First-principles data

crystal	space group	system	theory	remark	result
CaLa4Zn5	P4/mmm	-	PET-MAD-S 1.6 (machine-learned potential)	-	cell volume per atom 26.0 Å3/atom
tetragonal SnAu3Pd4	I4/mmm, No. 139	(100) surface plane, 8.4 Å film	HSE12s	doubtful	mean density of states in a window of roughly ±0.2 eV centred on EF 0.302 states/eV per atom
GaAl3P3Sb	R3m	-	MACE-MPA-0 (machine-learned potential)	-	bulk elastic modulus 82 GPa
monoclinic Al2Ga4AsSb5	C2, No. 5	(100) surface plane, 12.8 Å film	DFT (PBEsol)	-	computed electronic band gap 0.43 eV
orthorhombic In6Rh5	Immm, No. 71	substitutional Pb impurity at the In site (12-fold site), 8.33% Pb	hybrid DFT (HSE06)	-	mean density of states in a window of roughly ±0.4 eV centred on EF 0.315 states/eV per atom
rhombohedral GaInPdBa	R3m, No. 160	(11-20) surface plane, 4.5 Å film	DFT (r2SCAN)	-	mean nearest-neighbour (NN) spacing 2.822 angstrom; extent of the slab's atomic coordinates along the surface normal 2.702 angstrom; shortest interatomic distance 2.479 angstrom
hexagonal Zn3Pd2Sc	P6/mmm, No. 191	substitutional Au impurity at the Zn site, 1 in 18	DFT (PBEsol)	-	mean density of states in a window of roughly ±0.4 eV centred on EF 0.537 states/eV per atom
tetragonal AlRu2Si	P4/mmm, No. 123	(110) surface plane, 8.3 Å film	DFT (r2SCAN)	-	mean nearest-neighbour (NN) spacing 2.495 angstrom; extent of the slab's atomic coordinates along the surface normal 6.191 angstrom; shortest interatomic distance 2.447 angstrom
orthorhombic ordered YGa2Sc0.5Al0.5N4	Amm2, No. 38	-	hybrid DFT (HSE06)	-	mean Sc–neighbor distance (4 nearest neighbors) 2.066 angstrom
monoclinic PdCo4Mn	P2/m, No. 10	-	DFT (PBEsol)	-	a 4.370 angstrom; b 2.565 angstrom; c-axis lattice parameter 6.202 angstrom; theoretical density 9.489 g/cm^3; mean nearest-neighbour (NN) spacing 2.440 angstrom; lattice angle β of the conventional cell 91.15 °
monoclinic Ti8C3N2	C2/m, No. 12	(110) surface plane, 15.4 Å film	r²SCAN+D3(BJ)-ATM	-	electron work function 3.25 eV
rhombohedral Au2MgCa	R-3m, No. 166	(11-20) surface plane, 7.0 Å film	DFT (r2SCAN)	-	mean density of states in a window of roughly ±0.2 eV centred on EF 0.384 states/eV per atom